Calculated properties

DD-r²SCANH with spin-orbit coupling predicts that calcium metaplumbate (CaPbO3) in Pnma, no. 62 has a calculated band gap of 2.2 eV.
HSE06 predicts that LiAlO2 in I-42d has a calculated band gap of 7.0 eV.
r2SCAN predicts that Au2GaSi2 in C2/m, no. 12 has a calculated band gap of 0.0 eV.
r2SCAN predicts that Y4Co19Ir in P-6m2, no. 187 has a calculated band gap of 0.0 eV.
HSE06 gives Bi3Sb5Te2Se7S3 in P2_1/m, no. 11 a calculated band gap of 0.7 eV.
r2SCAN predicts that MgInZrN3 in C2/m, no. 12 has a calculated band gap of 2.2 eV.
r²SCAN+U predicts that MnFeF5 in Immm, no. 71 has a calculated band gap of 2.1 eV.
r2SCAN predicts that BaTa3Zn5 in I4/mmm has a calculated band gap of 0.0 eV.